First-principles data

- V_O near the a-La₂O₃/a-SiO₂ interface, z = 6.1 Å into a-La₂O₃ (z = 0 at interface 1), bonding neighbors: 4 La: HISS (remark: one site in one model; shallow levels aren't counted; a nearby site is lower; a lower state of another sort isn't counted; includes a wider rearrangement of the stack; a lower structure may be missing) stable charge with the Fermi level at the VBM of amorphous La2O3 2 e, stable charge with the Fermi level at the CBM of amorphous La2O3 -1 e